[HISS+SOC] CuGe2As3 (space group Imm2): calculated band gap = 0.0 eV
[SevenNet-l3i5 (machine-learned potential)] B2 TiCo, Pt_Ti center, on 1 of 16 sublattice sites: energy of substitution = -0.4 eV
[PBEsol] La₃Pt₃InSn₂ (space group Amm2): bulk elastic modulus = 104 GPa
[rVV10] Ca₂CdI₆ (space group P3̄1m), neutral Caᵢ center, 27-atom simulation cell (remark: doubtful): M_tot per cell = 0.433 μ_B, largest local spin magnetic moment μ_spin = 0.057 μ_B
[PBEsol] Be6NiZn (space group R-3m), (11-20) surface, 5.5 Å film: work function φ = 5.0 eV
[r2SCAN] MgLaY (space group I4mm), In_Mg center, on 1 of 9 sublattice sites: unit cell dimension a = 3.816 Å, length of lattice vector c = 13.06 Å, ⟨d⟩ from the doped site to its 12 NNs = 3.486 Å, relative change in volume per atom = -0.092 %
[r2SCAN] Cu₂MnSiS₄ (space group I4̄2m), Al_Si center, on 1 of 5 sublattice sites: M_tot per cell = 24 μ_B, largest local spin magnetic moment μ_spin = 4.345 μ_B
[HISS] ordered Sn₀.₅Si₂.₅Ge₂C (space group P1): DOS near EF (about ±0.4 eV) = 0.121 states/eV per atom
[HISS] AsSeCl (space group P6₃mc), 2D sheet, 2-layer (remark: doubtful): ionization energy = 7.7 eV
[r2SCAN] TlInF₃ (space group C2/m), (110)-oriented surface, 16.7 Å thick film: CBM depth below vacuum = 3.2 eV
[HISS] honeycomb layered Na₃SbCo₂O₆: electron effective mass = 0.46 m₀
[r2SCAN] ordered InP₀.₅Sb₀.₅ (space group P1̄): DOS near EF (about ±0.4 eV) = 0.285 states/eV per atom
[PBEsol] LiCaCoH₆ (space group F4̄3m): bulk elastic modulus = 50 GPa
[r2SCAN] Mn₈GaGe₃ (space group Amm2) (remark: doubtful: the cell and its end members may not have kept one structure): mixing enthalpy with respect to I4/mmm Mn₂Ge and I4/mmm Mn₂Ga = 3.824 meV/atom
[HSE06] SrZn₄Si₃ (space group P4/mmm), Ba_Sr center, on 1 of 4 sublattice sites (remark: doubtful: it includes the strain energy of another functional's geometry): energy of substitution = -0.1 eV
[PBEsol] TaMo (space group I4/mmm), (110)-oriented surface, 11.2 Å thick film: work function φ = 4.1 eV
[PBEsol] CrIrNi (space group P2₁/m), (010)-oriented surface, 6.2 Å thick film: DOS near EF (about ±0.2 eV) = 1.248 states/eV per atom
[r2SCAN+SOC] Sc2PTe2, Cl substituting for Te in a sheet, 12.5% Cl: work function φ = 5.7 eV
[r2SCAN] Sr₂Pt₂In (space group C2/c), (100)-oriented surface, 5.0 Å thick film: work function φ = 2.6 eV
[r2SCAN] Sc3InO2 (space group Pmmn), neutral In-on-Sc antisite (12-fold site), 24-atom cell, from the pure elements: defect formation enthalpy ΔHf = 2.6 eV
[MACE-MPA-0 (machine-learned potential)] NbIrCu4 (space group F-43m), neutral Cu-on-Ir antisite, 24-atom cell, from the pure elements: defect formation enthalpy ΔHf = 1.0 eV
[SCAN+rVV10] ZrSnS₄ (space group Pmn2₁), Bi_Sn center, on 1 of 4 sublattice sites: energy of substitution = 1.3 eV
[HISS] Cu₆Zn₃Sn₃S₈Se₄ (space group Cm), Cd_Zn center (site 1 of 3), on 1 of 6 sublattice sites: calculated maximum gap around the Fermi energy = 1.591 eV, calculated highest occupied to lowest unoccupied eigenvalue gap = 1.591 eV
[HSE06] ScIn2Ga3N6 (space group P3m1): calculated maximum gap around the Fermi energy = 1.679 eV, calculated highest occupied to lowest unoccupied eigenvalue gap = 1.679 eV
[HISS] Sc₅Ru₄In (space group P4/mmm), (101)-oriented surface, 9.4 Å thick film: calculated band gap = 0.0 eV
[HSE06] BaCa2Au2 (space group Cmc21), neutral Au vacancy (7-fold site), 30-atom cell, from the pure elements (remark: doubtful: it includes the strain energy of another functional's geometry): defect formation enthalpy ΔHf = 1.4 eV
[r2SCAN] ordered Zn₀.₃Cd₀.₁Hg₀.₆S₀.₂Te₀.₈ (space group Cm): mean interatomic distance between cadmium and its 4 nearest neighbouring atoms = 2.750 Å, mean interatomic distance between zinc and its 4 nearest neighbouring atoms = 2.597 Å
[HSE06] Pb₄CdS₃Se₂ (space group I4mm), (100)-oriented surface, 8.4 Å thick film: ionization energy = 5.1 eV
[HSE06] Bi₂Ge₂O₇ (space group C2/m), (110)-oriented surface, 17.0 Å thick film: CBM depth below vacuum = 3.5 eV
[r2SCAN] Sr₂Au₄InSn₃ (space group P4̄m2), Al_In center, on 1 of 4 sublattice sites: energy of substitution = -0.1 eV
[r2SCAN] NaLiZnSe₂ (space group C2/m), (010)-oriented surface, 8.1 Å thick film: calculated min. direct gap = 2.394 eV
[HSE06] PtPd₃In₄ (space group R3̄m): DOS near EF (about ±0.4 eV) = 0.290 states/eV per atom